| Formula | Symmetry | Case | Theory | Remark | Surface energy γ [J/m^2] |
|---|---|---|---|---|---|
| BaSiTe$_{3}$ | P$\bar{1}$ | (010)-oriented surface, 7.7 Å film | HSE06 | - | 0.19 |
| Mn$_{3}$Ni$_{2}$ | P4/mmm | (110)-oriented surface, 7.8 Å film | r2SCAN | - | 1.87 |
| Ti4C2O | C2/m | (001) surface, 13.9 Å film | BEEF-vdW | doubtful: it includes the strain energy of another functional's geometry | 2.20 |
| Ca$_{3}$Zn$_{2}$Ga | P4/mmm | (110)-oriented surface, 7.6 Å film | N12 | doubtful: it includes the strain energy of another functional's geometry | 0.81 |
| YNi2Cu | R-3m | (11-20) surface, 8.1 Å film | PET-OMat-S (machine-learned potential) | - | 1.54 |
| PtSbAs | P21/c | (001) surface, 12.5 Å film | LDA | doubtful: it includes the strain energy of another functional's geometry | 1.06 |
| In4GaP3As2 | Imm2 | (100) surface, 8.3 Å film | PET-OMAD-S (machine-learned potential) | - | 0.61 |
| YScAuAg | P4mm | (110)-oriented surface, 9.7 Å film | r²SCAN+SOC | - | 1.12 |
| HfTiN | P3m1 | (11$\bar{2}$0)-oriented surface, 6.2 Å film | HSE06 | doubtful: it includes the strain energy of another functional's geometry | 2.40 |
| Fe$_{7}$Si | I4/mmm | (100)-oriented surface, 3.9 Å film | PBEsol+SOC | - | 2.69 |
| SrCu3 | R-3m | (11-20) surface, 6.2 Å film | vdW-DF-cx | - | 1.33 |
| MgHf$_{2}$Ir$_{3}$ | P4/mmm | (101)-oriented surface, 6.0 Å film | MS0 | doubtful: it includes the strain energy of another functional's geometry | 2.48 |